First-principles data

With ωB97M-V//ωB97X-D3(BJ), we obtain for loss of F⁻ from gaseous SiF2Cl⁻ to give SiFCl (remark: not checked against measurements) a dissociation energy at 0 K of 3.82 eV.
With ωB97M-V//ωB97X-D3(BJ), we obtain for the gas-phase dissociation BMe(OMe)⁺ → BMe + OCH3⁺ (rearranged) (remark: not checked against measurements) a dissociation energy at 0 K of 6.14 eV.
With ωB97M-V//ωB97X-D3(BJ), we obtain for the gas-phase dissociation IrCp(C2H4)⁻ → Ir(C2H4) + Cp⁻ (remark: not checked against measurements) a dissociation energy at 0 K of 2.98 eV.
Calculations on the gas-phase dissociation CF3COMe⁺ → CF3C(O)CH2 + H⁺ (parent molecule: 1,1,1-trifluoroacetone) with ωB97M-V//ωB97X-D3(BJ) (remark: not checked against measurements) yield a dissociation energy at 0 K of 7.07 eV.
With ωB97M-V//ωB97X-D3(BJ), we obtain for the gas-phase reaction WF5(OH)⁻ → WF5 + OH⁻ (remark: not checked against measurements) a dissociation energy at 0 K of 5.12 eV.
With ωB97M-V//ωB97X-D3(BJ), we obtain for the gas-phase dissociation SnCl3(OSiMe3)⁺ → SnCl2(OSiMe3)⁺ (rearranged) + Cl (remark: not checked against measurements) a dissociation energy at 0 K of 1.01 eV.
Calculations on the gas-phase dissociation CuF(dmap)⁺ → Cu(dmap)⁺ + F (dmap: 1-dimethylamino-2-propoxo) with ωB97M-V//ωB97X-D3(BJ) (remark: not checked against measurements; a ground state's spin is unsure; the ion is at best metastable) yield a dissociation energy at 0 K of 2.92 eV.
With ωB97M-V//ωB97X-D3(BJ), we obtain for loss of Br⁻ from gaseous SeBr2⁻ to give SeBr (remark: not checked against measurements) a dissociation energy at 0 K of 1.11 eV.
With ωB97M-V//ωB97X-D3(BJ), we obtain for the reaction TiF2Cl2⁺(g) → TiFCl2(g) + F⁺(g) (remark: not checked against measurements) a dissociation energy at 0 K of 11.17 eV.
With ωB97M-V//ωB97X-D3(BJ), we obtain for loss of a neutral N atom from gaseous NH⁺ to give H⁺ (remark: not checked against measurements; a ground state's spin is unsure) a dissociation energy at 0 K of 3.47 eV.
With ωB97M-V//ωB97X-D3(BJ), we obtain for the gas-phase dissociation GeCpMe3⁺ → GeCpMe2⁺ + CH3 (remark: not checked against measurements) a dissociation energy at 0 K of 1.52 eV.
With ωB97M-V//ωB97X-D3(BJ), we obtain for the gas-phase dissociation GaMe2(OSiMe3)⁺ → GaMe2 + OSiMe3⁺ (rearranged) (remark: not checked against measurements) a dissociation energy at 0 K of 2.09 eV.
With ωB97M-V//ωB97X-D3(BJ), we obtain for the reaction FeH(CO)⁺(g) → Fe(CO)⁺(g) + H(g) (remark: not checked against measurements) a dissociation energy at 0 K of 1.93 eV.
With ωB97M-V//ωB97X-D3(BJ), we obtain for the gas-phase dissociation MoO2Et⁻ (rearranged) → MoO2 + C2H5⁻ (remark: not checked against measurements) a dissociation energy at 0 K of 6.07 eV.
Calculations on BCl(NCO)⁻ formation by gas-phase elimination of atomic Cl from BCl2(NCO)⁻ with ωB97M-V//ωB97X-D3(BJ) (remark: not checked against measurements) yield a dissociation energy at 0 K of 4.26 eV.
Calculations on CHBr2⁻ formation by gas-phase elimination of atomic Br from CHBr3⁻ with ωB97M-V//ωB97X-D3(BJ) (remark: not checked against measurements) yield a dissociation energy at 0 K of 1.85 eV.
With ωB97M-V//ωB97X-D3(BJ), we obtain for the gas-phase dissociation RhCp(CO)(PMe3)⁺ → Rh(CO)(PMe3) + Cp⁺ (remark: not checked against measurements) a dissociation energy at 0 K of 5.63 eV.
Calculations on the gas-phase dissociation RhCp(CO)(SMe2)⁻ → RhCp(SMe2)⁻ + CO with ωB97M-V//ωB97X-D3(BJ) (remark: not checked against measurements; far from the other functionals) yield a dissociation energy at 0 K of 1.53 eV.
Calculations on loss of OH from gas-phase MnO(OH)⁺ to form MnO⁺ with ωB97M-V//ωB97X-D3(BJ) (remark: not checked against measurements; spin-contaminated) yield a dissociation energy at 0 K of 2.76 eV.
With ωB97M-V//ωB97X-D3(BJ), we obtain for the gas-phase dissociation SnH3(SiH3)⁺ → SnH2(SiH3) + H⁺ (remark: not checked against measurements) a dissociation energy at 0 K of 7.46 eV.
With ωB97M-V//ωB97X-D3(BJ), we obtain for loss of CO from gas-phase W(CO)2(NH3)⁺ to form W(CO)(NH3)⁺ (remark: not checked against measurements) a dissociation energy at 0 K of 1.49 eV.
Calculations on the gas-phase dissociation Se(OH)(OiPr)⁺ → Se(OH) + OiPr⁺ (rearranged) with ωB97M-V//ωB97X-D3(BJ) (remark: not checked against measurements; the ion is at best metastable) yield a dissociation energy at 0 K of -0.18 eV.
Calculations on the gas-phase dissociation ZnMe(SiH3)⁻ → ZnMe + SiH3⁻ with ωB97M-V//ωB97X-D3(BJ) (remark: not checked against measurements; the ion is at best metastable) yield a dissociation energy at 0 K of 1.49 eV.
Calculations on the gas-phase dissociation SiMe2(SiH3)⁺ → SiMe2⁺ + SiH3 with ωB97M-V//ωB97X-D3(BJ) (remark: not checked against measurements) yield a dissociation energy at 0 K of 3.52 eV.
With ωB97M-V//ωB97X-D3(BJ), we obtain for the gas-phase dissociation MoMeF⁻ → MoF⁻ + CH3 (remark: not checked against measurements; a ground state's spin is unsure) a dissociation energy at 0 K of 2.49 eV.
Calculations on the gas-phase dissociation VEtCl3⁺ → VCl3 + C2H5⁺ with ωB97M-V//ωB97X-D3(BJ) (remark: not checked against measurements) yield a dissociation energy at 0 K of 0.86 eV.
Calculations on the reaction MoO2(OH)2⁺(g) → MoO(OH)2⁺(g) + O(g) with ωB97M-V//ωB97X-D3(BJ) (remark: not checked against measurements) yield a dissociation energy at 0 K of 3.46 eV.
Calculations on the reaction TaH3⁺(g) → TaH2(g) + H⁺(g) with ωB97M-V//ωB97X-D3(BJ) (remark: not checked against measurements; a ground state's spin is unsure) yield a dissociation energy at 0 K of 8.92 eV.
With ωB97M-V//ωB97X-D3(BJ), we obtain for the gas-phase dissociation CF2=CFCH=CH2⁺ → CH2CHCFCF⁺ (rearranged) + F (parent molecule: 1,1,2-trifluoro-1,3-butadiene) (remark: not checked against measurements) a dissociation energy at 0 K of 3.60 eV.
With ωB97M-V//ωB97X-D3(BJ), we obtain for the gas-phase dissociation RuMeCl⁻ → RuCl + CH3⁻ (remark: not checked against measurements) a dissociation energy at 0 K of 4.20 eV.
Calculations on the reaction AgF2⁺(g) → AgF(g) + F⁺(g) with ωB97M-V//ωB97X-D3(BJ) (remark: not checked against measurements; a ground state's spin is unsure) yield a dissociation energy at 0 K of 7.11 eV.
Calculations on Fe(CO)3⁻ formation by gas-phase elimination of atomic Br from FeBr(CO)3⁻ with ωB97M-V//ωB97X-D3(BJ) (remark: not checked against measurements; a ground state's spin is unsure) yield a dissociation energy at 0 K of 4.24 eV.